hydroxylated hexagonal La2O3(0001) (10.0 OH/nm²), C atom (in C7H12HfNO; bonded to 3 H and N; one of 2 alike) of the adsorbed product of the step O-Hf(C5H5)(NMe2)2* + H2O → O-Hf(C5H5)(NMe2)(OH)* + HNMe2 (earlier: HfCp(NMe2)3 binds at O-H and loses NMe2 as HNMe2), θ = 0.83 nm⁻²; PBEsol ΔSCF on r2SCAN+rVV10 geometries (remark: not checked against measurements; one of several forms of this termination; the surface is metastable, as it has a lower form; the product may have lower forms; a little less sure, as it converged slowly); C 1s binding energy shift vs. C bound to 3 H and N in HfCp(NMe2)3 vapor -1.54 eV
β-Si3N4(0001) with 6.0 NH2 and 6.0 NH per nm², band of the bend of NH bonded to two Si (mixed with the antisymmetric Si-N stretch of NH bonded to two Si; the higher in wavenumber of 2 such; one mode per cell) at the reacting site before the step N-H* + N-HfCl3* → (N)2HfCl2* + HCl (earlier: HfCl4 binds at N-H and loses Cl as HCl), 1.5 nm² cell; rev-vdW-DF2 (remark: not checked against measurements); IR intensity per cell from the dynamic dipole normal to the surface 5.7 km/mol
inward diffusion of F at the Ni/Si-terminated NiSi(111) surface, axes b < a < c, the most weakly bound atom of an adsorbed layer of 5.2 F atoms/nm² (4 per cell), with the others left on the surface, from its most stable site on the surface to that up to 2.15 Å deep; BEEF-vdW + harmonic transition-state theory on rescaled rev-vdW-DF2 geometries and vibrations (remark: not checked against measurements; a whole plane shifted sideways, so it may depend on the slab's size; the saddle leads to a state with another adatom moved); log₁₀ k (T = 200 °C, k in s⁻¹) -32.1; log₁₀ k (T = 300 °C, k in s⁻¹) -24.3; log₁₀ k (T = 400 °C, k in s⁻¹) -18.9
NbN in P-6m2, hexagonal, Os incorporated on the N sublattice (Os_N), chemical potentials bounded by the elemental phases or spontaneous vacancy formation, competing compounds not considered; RPBE on r2SCAN geometries (remark: not checked against measurements; may not be converged with the cell's size); defect formation energy of dissolved Os, Nb-rich chemical potentials, bulk Os reference 7.96 eV; defect formation energy of dissolved Os, N-rich chemical potentials, bulk Os reference 9.87 eV
Al3Ni2 in P-3m1, trigonal, Br bound to the Al vacancy, minimum-energy Al position, Br coordination: 5 Ni + 3 Al; r2SCAN (remark: rough, from a coarse k-mesh); defect relaxation volume 7.8 Å3
amorphous In-Ga-Zn oxide (In:Ga:Zn = 1:3:6), Zn atom (bonded to 4 O; 2.86 Å from the defect) at an O vacancy (charge 0; the missing O was bonded to 4 Zn; nearest metals Zn at 1.6 Å, Zn at 1.8 Å, Zn at 1.8 Å, Zn at 2.9 Å and Zn at 3.1 Å); r2SCAN (remark: not checked against measurements; a learned potential made the glass; with the core hole its sign may differ); initial-state zinc 1s core-electron binding energy minus its mean value in the film without defects 0.53 eV; initial-state ΔBE(Zn 1s) vs. the same atom without the defect 0.27 eV
(01-12) GaF3 at the fivefold site, ligand transfer F* + Ga(NMe2)3 → NMe2* + GaF(NMe2)2, which hands NMe2 to a top Ga atom (originally bonded to 5 F), 2.01 nm² surface cell; r2SCAN+rVV10 (remark: the saddle may be that of another motion); QTAIM charge of the reacting F atom in the transition state -0.74 e; QTAIM charge of the reacting N atom in the transition state -1.19 e
outward diffusion of B at the Si-terminated hexagonal MoSi2(10-11) surface, 1.4 B atoms/nm², from its most stable site 2.15 to 4.3 Å deep to that up to 2.15 Å deep; r2SCAN+rVV10 on rescaled rev-vdW-DF2 geometries (remark: not checked against measurements; the saddle leads to a state with a displaced host atom; not the effective barrier, as the route passes a lower minimum that would trap the atom); ETS − EIS without zero-point energy 0.68 eV